| Crystal | Symmetry | System | Functional | Remark | Result | observed |
|---|---|---|---|---|---|---|
| orthorhombic Ge$_{2}$Na$_{2}$Se$_{6}$Zn | No. 69 | P$_{\mathrm{Se}}$ defect (2-fold site), on 1 of 24 sublattice sites | MACE-MPA-0 (machine-learned potential) | - | energy of substitution 1.19 eV | - |
| monoclinic Br$_{2}$I$_{4}$KNbRb | No. 5 | - | PET-OMAD-S (machine-learned potential) | - | shear sound speed (polycrystalline) 1.077 km/s; Debye temperature derived from elastic moduli 108.6 K | - |
| β-AuTi$_{3}$ | No. 223 | Cr$_{\mathrm{Au}}$ defect, on 1 of 8 sublattice sites | r²SCAN+rVV10 | - | electronic density of states near the Fermi level (within about 0.4 eV) 1.139 states/eV per atom | - |
| CaTi2Ir2 | I4/mmm | (100) surface, 6.3 Å film | HSE | - | computed band gap 0.00 eV | - |
| monoclinic Al$_{3}$As$_{2}$GaIn$_{2}$P$_{4}$ | No. 5 | - | r²SCAN | - | bulk elastic modulus 77 GPa | - |
| cubic V-Zn compound VZn$_{7}$ | No. 225 | Mo$_{\mathrm{V}}$ defect, on 1 of 4 sublattice sites | r²SCAN | doubtful | electronic density of states near the Fermi level (within about 0.4 eV) 0.315 states/eV per atom | - |
| cubic Cs$_{2}$KMoF$_{6}$ (cesium potassium molybdenum fluoride) | No. 225 | neutral V$_{\mathrm{F}}$ defect, 30-atom supercell | GGA-PBEsol | - | computed largest energy gap near the Fermi level 0.987 eV; computed HOMO-LUMO energy gap ΔE$_{HL}$ 0.987 eV | - |
| Ca6HfS8 | Fm-3m | - | PET-OMAD-S (machine-learned potential) | - | v$_{L}$ (polycrystal) 5.529 km/s; shear sound speed (polycrystalline) 3.169 km/s; Debye temperature derived from elastic moduli 367.2 K | - |
| tetragonal TiIrO$_{4}$ (titanium iridium oxide) | No. 109 | (110) face, film 4.6 angstroms in thickness | v2-sregTM | - | computed band gap 0.00 eV | - |
| (010)-oriented orthorhombic Co-Pt compound CoPt$_{5}$ surface | No. 65 | film 11.6 angstroms in thickness | r²SCAN | - | specific surface energy 1.91 J/m² | - |
| Li2TlAsS4 | I-42m | - | DFT-LDA | - | C44 9.04 GPa; Voigt-Reuss-Hill Poisson ratio ν$_{VRH}$ 0.331; v$_{L}$ (polycrystal) 3.626 km/s; shear sound speed (polycrystalline) 1.824 km/s; Debye temperature derived from elastic moduli 221.5 K | - |
| In2Te | - | (100) film, about 9 Å thick, with Ag for the outermost In | HSEsol | - | computed band gap 0.00 eV | - |
| Li2SrSnSe4 | I-42m | (100) surface, 10.5 Å film | r²SCAN | - | specific surface energy 0.38 J/m² | - |
| monoclinic Ta$_{2}$RuSi$_{2}$ (tantalum ruthenium silicide) | No. 12 | Cu$_{\mathrm{Ru}}$ defect, on 1 of 6 sublattice sites | PET-OMat-S+D3(BJ) (machine-learned potential) | - | energy of substitution 1.89 eV | - |
| rhombohedral Ba$_{3}$Sc$_{4}$O$_{9}$ (barium scandium oxide) | No. 166 | - | GGA-PBEsol | - | C13 61.37 GPa; C33 275.8 GPa; C44 45.61 GPa; Voigt-Reuss-Hill Poisson ratio ν$_{VRH}$ 0.280 | - |
| monoclinic Zr-Cu-Ga compound Zr$_{2}$Cu$_{2}$Ga$_{3}$ | No. 11 | neutral V$_{\mathrm{Ga}}$ defect (3-fold site), 28-atom supercell | HSE | - | electronic density of states near the Fermi level (within about 0.4 eV) 0.360 states/eV per atom | - |
| orthorhombic La-Cu-Pd-Ni compound La$_{2}$Cu$_{3}$Pd$_{3}$Ni$_{4}$ | No. 65 | - | SCAN+rVV10 | - | electronic density of states near the Fermi level (within about 0.4 eV) 0.713 states/eV per atom | - |
| orthorhombic Zr-Nb-Ta-Au compound Zr$_{3}$NbTa$_{2}$Au$_{4}$ | No. 38 | - | r²SCAN | - | volumetric mass density 13.27 g/cm³; ⟨d$_{NN}$⟩ 2.868 Å; a 4.905 Å; unit-cell parameter b 4.905 Å; unit cell dimension c 15.77 Å; mean interatomic distance between niobium and its 14 nearest neighbouring atoms 3.099 Å | - |
| (110)-oriented orthorhombic iron tetraphosphide surface | No. 20 | film 8.9 angstroms in thickness | r²SCAN+rVV10 | - | computed smallest direct gap 0.939 eV | bulk FeP4 (monoclinic, P21/c): band gap = 0.32 eV (300 K, thermal gap, twice the resistivity activation energy, resistivity vs temperature) |
| tetragonal AuO$_{2}$PoRb$_{5}$ | No. 123 | neutral V$_{\mathrm{Po}}$ defect, 36-atom supercell | r²SCAN | - | average outward breathing displacement of the defect's nearest neighbours 0.064 Å; largest displacement magnitude among host-lattice atoms 0.097 Å | - |
| Pd7SnGe2 | I4/mmm | (100) surface, 4.0 Å film | r²SCAN+SOC | doubtful: it includes the strain energy of another functional's geometry | specific surface energy 1.33 J/m² | - |
| Y6BiSe5 | C2/m | - | PET-OMat-S (machine-learned potential) | - | bulk elastic modulus 69 GPa | - |
| hexagonal TiVInC (titanium vanadium indium carbide) | No. 186 | (11$\bar{2}$0) face, film 7.6 angstroms in thickness | r²SCAN | - | electronic density of states near the Fermi level (within about 0.2 eV) 0.611 states/eV per atom | - |
| hexagonal GeNb$_{3}$Ru$_{3}$Si$_{2}$ | No. 189 | - | optB88-vdW | - | electronic density of states near the Fermi level (within about 0.4 eV) 0.725 states/eV per atom | - |
| (110)-oriented tetragonal La-Pd-Ag compound La$_{4}$PdAg$_{3}$ surface | No. 123 | film 7.9 angstroms in thickness | GGA-PBEsol | - | specific surface energy 0.88 J/m² | - |
| (101)-oriented tetragonal Ag-Zn compound AgZn$_{4}$ surface | No. 139 | film 8.2 angstroms in thickness | HSE12 | - | electronic density of states near the Fermi level (within about 0.2 eV) 0.281 states/eV per atom | - |
| (010)-oriented monoclinic Pb$_{4}$S$_{3}$Se$_{2}$Sn surface | No. 8 | film 8.4 angstroms in thickness | HSE | - | electron affinity χ 3.12 eV | - |
| tetragonal Sr-Y-Zn compound Sr$_{3}$YZn$_{4}$ | No. 123 | - | AM05 | - | electronic density of states near the Fermi level (within about 0.4 eV) 0.664 states/eV per atom | - |
| (110)-oriented tetragonal Ti-Nb-Cu compound TiNb$_{2}$Cu surface | No. 99 | film 4.6 angstroms in thickness | HSE | - | computed band gap 0.00 eV | - |
| monoclinic AsO$_{16}$P$_{3}$Sc$_{2}$V$_{2}$ | No. 8 | - | GGA-PBEsol | - | total magnetic moment per atom 0.17 μB/atom | - |
| trigonal LiTl$_{2}$TiCl$_{6}$ (lithium thallium titanium chloride) | No. 164 | - | HSE | - | mean atomic volume 26.8 Å³/atom | - |
| (100)-oriented tetragonal Mg-La-Sn compound MgLaSn surface | No. 139 | film 4.5 angstroms in thickness | SOGGA | doubtful: it includes the strain energy of another functional's geometry | specific surface energy 1.09 J/m² | - |